Simulation summary

| Crystal | Symmetry | Theory | Result |
|---|---|---|---|
| triclinic CdCuAg2Cl6 | P1 | HSE | computed min. direct gap 2.01 eV |
| monoclinic TiYF7 | P21/c | r²SCAN | computed min. direct gap 4.95 eV |
| SnTe2 | Ibam | HSE | computed min. direct gap 0.90 eV; computed band gap with SOC 0.29 eV; computed minimum direct band gap with spin-orbit coupling 0.94 eV |
| triclinic CsGeVF6 | P1 | HSE | computed min. direct gap 3.80 eV |
| triclinic Ti8O15 | P1 | HSE | computed min. direct gap 1.26 eV |
| tetragonal Ni2Fr3F7 | I4/mmm | HSE | computed min. direct gap 6.05 eV; computed band gap with SOC 5.62 eV |
| monoclinic TcO5S | C2/c | HSE | computed min. direct gap 1.88 eV |
| tetragonal B2SeS2 | I41md | HSE | computed min. direct gap 3.00 eV; computed band gap with SOC 2.95 eV |